{"compound": "Na2Li2AgCl5", "space_group": "Immm", "method": "r²SCAN", "ΔHf [eV per atom]": -1.78}
{"compound": "Heusler Fe2TiGa", "system": "double counting: fixed, kelvin: 600", "method": "PBEsol+DMFT at 600 K with a fixed double counting, paramagnetic", "PM-state E_gap (DMFT) [eV]": 0.0, "m*/m_band (DMFT)": 1.70, "γ per formula unit (DMFT) [mJ/(mol K²)]": 22.7, "largest long-time local moment (z component, paramagnetic DMFT) [μB]": 0.60, "largest equal-time local moment along one axis in DMFT [μB]": 1.85}
{"compound": "Au2 O5 Ru1", "space_group": "Imma, orthorhombic", "method": "r2SCAN+rVV10", "maximum magnetic moment on an individual atom [μB]": 0.58, "μ0M [T]": 0.00, "energy change from FM to the most stable non-FM ordering [meV per magnetic atom]": -54}
{"compound": "brownmillerite-type Sr2Fe2O5", "space_group": "Ima2, orthorhombic", "method": "r2SCAN+U", "magnetic moment [μB per atom]": 0.00}
{"compound": "Cu1 F6 Sc1", "space_group": "Cm, monoclinic", "method": "r2SCAN+U", "magnetic moment [μB per atom]": 0.00}
{"compound": "Ba2 Co1 N1", "space_group": "I4/mcm, tetragonal", "method": "GGA-PBEsol", "incompressibility [GPa]": 51}
{"compound": "KSrBe2(BO3)2F", "space_group": "P63/m", "method": "diffusion Monte Carlo on cohesion (with LDA's fixed nodes, against r2SCAN)", "DMC correction to the cohesive energy [eV per atom]": -0.12}
{"compound": "Be3 Co2 Fe7", "space_group": "Immm, orthorhombic", "method": "r²SCAN", "ρ [g/cm^3]": 7.00, "decomposition energy ΔEd (compound minus competing phases) [meV/atom]": 143, "E_coh per atom [eV per atom]": 4.49, "total DOS at the Fermi energy [per eV per atom]": 0.54}
{"compound": "As4 Ba3 Mn4 Te5 Zn4", "space_group": "P-4m2, tetragonal", "method": "r²SCAN", "shear modulus [GPa]": 25, "Young's modulus E [GPa]": 63}
{"compound": "Mo1 N5 Zr3", "space_group": "P2_1/m, monoclinic", "method": "HSE", "magnetic moment [μB per atom]": 0.00}
{"compound": "Fe1 Sc1 Se3", "space_group": "I4_1/amd, tetragonal", "method": "r2SCAN+rVV10", "ρ [g/cm^3]": 4.80, "decomposition energy ΔEd (compound minus competing phases) [meV/atom]": 80, "E_coh per atom [eV per atom]": 4.54, "total DOS at the Fermi energy [per eV per atom]": 0.05}
{"compound": "Cu8 O16 Pb3", "space_group": "P-4, tetragonal", "method": "r²SCAN", "atomic volume [Å³/atom]": 11.5}
{"compound": "Fe2RuGe7", "space_group": "I4/mmm", "system": "double counting: fixed, bands: r2scan, kelvin: 600", "method": "r2SCAN+DMFT at 600 K with a fixed double counting, paramagnetic", "PM-state E_gap (DMFT) [eV]": 0.0, "m*/m_band (DMFT)": 1.22, "γ per formula unit (DMFT) [mJ/(mol K²)]": 16.8, "largest long-time local moment (z component, paramagnetic DMFT) [μB]": 0.26, "largest equal-time local moment along one axis in DMFT [μB]": 1.69}
{"compound": "Ni7B", "space_group": "C2/m", "method": "r²SCAN", "remark": "the magnetic order is undecided", "magnetic moment [μB per atom]": 0.38}
{"compound": "H6 Ir1 Mn2", "space_group": "R-3m, rhombohedral", "method": "r²SCAN", "maximum magnetic moment on an individual atom [μB]": 3.99, "μ0M [T]": 0.00, "unsigned degree of spin polarisation at EF [%]": 0.00, "energy change from FM to the most stable non-FM ordering [meV per magnetic atom]": -85}
{"compound": "C1 La1 Mn3", "space_group": "R-3m, rhombohedral", "method": "r²SCAN", "ΔHf [eV per atom]": 0.18}